DFT results

rVV10 run on Y2VAu3 in R-3m (remark: doubtful: it includes the strain energy of another functional's geometry) finished: ΔE_f = -0.37 eV per atom
r2SCAN+rVV10 run on SnSi2CGe2 in Imm2 (remark: doubtful: it includes the strain energy of another functional's geometry) finished: ΔE_f = 0.36 eV per atom
optB88-vdW run on RuAg4 in R-3m finished: ΔE_f = 0.25 eV per atom
N12 run on Ir4Sb3AsSe4 in R3 finished: ΔE_f = -0.44 eV per atom
GGA-PBEsol run on SrMgO2 in I41/amd finished: ΔE_f = -2.62 eV per atom
SevenNet-0 (machine-learned potential) run on Ag2CuAsSe4 in I-4 finished: ΔE_f = -0.12 eV per atom
r2SCAN+rVV10+SOC run on Pb3CGe2 in I-4m2 finished: ΔE_f = 0.78 eV per atom
r²SCAN run on Hf2GaZn3 in R-3m finished: ΔE_f = -0.34 eV per atom
LDA run on MgScNi4 in F-43m finished: ΔE_f = -0.46 eV per atom
r2SCAN+SOC run on Ti5WCu2 in I4/mmm finished: ΔE_f = -0.02 eV per atom
TM run on ordered GaP0.5Sb0.5 in Pmc21 (remark: doubtful: the cell isn't fully relaxed) finished: ΔE_f = -0.18 eV per atom
OFR2 run on TiRuNiAl in F-43m finished: ΔE_f = -0.69 eV per atom
r²SCAN run on LiMn3S4F2 in P-3m1 (remark: doubtful: it includes the strain energy of another functional's geometry) finished: ΔE_f = -1.49 eV per atom
rVV10 run on In4SSeTe4 in Pm finished: ΔE_f = -0.31 eV per atom
RPA@r2SCAN run on HfIr in P4/mmm finished: ΔE_f = -0.91 eV per atom [observed: HfIr (phase not stated): formation enthalpy = -196.1 kJ/mol (crystal structure not reported)]
OFR2 run on MgAgInSi in Cm finished: ΔE_f = 0.07 eV per atom